Q: What does r²SCAN give for TiNiCu (I4mm)?
A: The unscreened intraband plasma energy is 3.90 eV, the smallest principal Drude plasma energy ħω_p is 3.21 eV, the lowest plasmon energy ħω_pl is 13.99 eV, the onset of interband transitions is 0.44 eV, the solar absorptance α_s (opaque) is 48 % and the daylight transmittance of a 10 nm film is 18 %.

Task: estimate the r²SCAN result for Ca2RhCu (P21/m).
Answer: unscreened intraband plasma energy 2.69 eV, smallest principal Drude plasma energy ħω_p 2.28 eV, lowest plasmon energy ħω_pl 8.34 eV, −Re(ε)/Im(ε) at a wavelength of 633 nm 0.16, solar absorptance α_s (opaque) 46 % and daylight transmittance of a 10 nm film 34 %

Q: What does r²SCAN+rVV10 give for RhTe5 (Cmmm)?
A: The unscreened intraband plasma energy is 5.33 eV, the smallest principal Drude plasma energy ħω_p is 1.69 eV, the lowest plasmon energy ħω_pl is 5.60 eV, the −Re(ε)/Im(ε) at a wavelength of 633 nm is 0.64, the solar absorptance α_s (opaque) is 28 % and the daylight transmittance of a 10 nm film is 22 %.

Task: estimate the r²SCAN result for La2MgGa (Cmcm).
Answer: unscreened intraband plasma energy 2.80 eV, smallest principal Drude plasma energy ħω_p 1.97 eV, lowest plasmon energy ħω_pl 11.37 eV, −Re(ε)/Im(ε) at a wavelength of 633 nm 0.15, solar absorptance α_s (opaque) 38 % and daylight transmittance of a 10 nm film 19 %

Q: What does r²SCAN give for CaBe2Ge2-type HoIr2Si2?
A: The unscreened intraband plasma energy is 4.16 eV, the smallest principal Drude plasma energy ħω_p is 2.36 eV, the lowest plasmon energy ħω_pl is 20.40 eV, the −Re(ε)/Im(ε) at a wavelength of 633 nm is 0.05, the solar absorptance α_s (opaque) is 45 % and the daylight transmittance of a 10 nm film is 30 %.

Task: estimate the r²SCAN result for Fe3Al (P4/mmm).
Answer: unscreened intraband plasma energy 5.18 eV, smallest principal Drude plasma energy ħω_p 4.79 eV, lowest plasmon energy ħω_pl 17.29 eV, −Re(ε)/Im(ε) at a wavelength of 633 nm 0.02, solar absorptance α_s (opaque) 38 % and daylight transmittance of a 10 nm film 24 %

Q: What does r²SCAN give for Ba2In3Ge2 (C2/m)?
A: The unscreened intraband plasma energy is 3.40 eV, the smallest principal Drude plasma energy ħω_p is 3.12 eV, the lowest plasmon energy ħω_pl is 10.81 eV, the −Re(ε)/Im(ε) at a wavelength of 633 nm is 0.29, the solar absorptance α_s (opaque) is 37 % and the daylight transmittance of a 10 nm film is 24 %.

Task: estimate the r²SCAN result for YZn2 (Imma).
Answer: unscreened intraband plasma energy 4.12 eV, smallest principal Drude plasma energy ħω_p 3.79 eV, lowest plasmon energy ħω_pl 13.16 eV, −Re(ε)/Im(ε) at a wavelength of 633 nm 0.50, solar absorptance α_s (opaque) 39 % and daylight transmittance of a 10 nm film 40 %

Q: What does r²SCAN give for ZrIrAl5 (P4/mmm)?
A: The unscreened intraband plasma energy is 5.32 eV, the smallest principal Drude plasma energy ħω_p is 4.36 eV, the lowest plasmon energy ħω_pl is 17.07 eV, the solar absorptance α_s (opaque) is 45 %, the daylight transmittance of a 10 nm film is 28 % and the hyperbolic bandwidth is 0.00 eV.

Task: estimate the r²SCAN result for ScAl3 (I4/mmm).
Answer: unscreened intraband plasma energy 4.96 eV, smallest principal Drude plasma energy ħω_p 4.72 eV, lowest plasmon energy ħω_pl 15.51 eV, solar absorptance α_s (opaque) 39 %, daylight transmittance of a 10 nm film 15 % and hyperbolic bandwidth 0.00 eV

Q: What does r²SCAN give for TaCo4Al3 (I4/mmm)?
A: The unscreened intraband plasma energy is 3.39 eV, the smallest principal Drude plasma energy ħω_p is 2.20 eV, the lowest plasmon energy ħω_pl is 21.04 eV, the solar absorptance α_s (opaque) is 51 %, the daylight transmittance of a 10 nm film is 27 % and the hyperbolic bandwidth is 0.00 eV.

Task: estimate the r²SCAN result for Au3Al2 (Pnma).
Answer: unscreened intraband plasma energy 4.23 eV, smallest principal Drude plasma energy ħω_p 3.74 eV, −Re(ε)/Im(ε) at a wavelength of 633 nm 0.48, solar absorptance α_s (opaque) 32 %, daylight transmittance of a 10 nm film 16 % and hyperbolic bandwidth 0.00 eV